First-principles data

crystal  space group  theory  remark  mean electron effective mass [electron masses]
monoclinic Rb₂HOCl  #11  mTASK  -  0.50
cubic lead polonide  #216  OFR2  doubtful: the gap is so narrow that the bands may be inverted  0.49
orthorhombic In₃VO₄  #44  DFT (LDA)  doubtful  0.54
tetragonal Ca₄SbTe₂Cl  #139  DFT (PBEsol)  doubtful  0.36
tetragonal ordered In₀.₂Al₀.₈Sb  #119  DFT (LDA)  -  0.25
K4Br2IClF4  Amm2  DFT (PBEsol)  -  1.01
tetragonal ordered Rb₀.₅K₁.₅O  #115  optPBE-vdW  -  0.37
BaSrF4  P4/mmm  DFT (r2SCAN)  -  0.58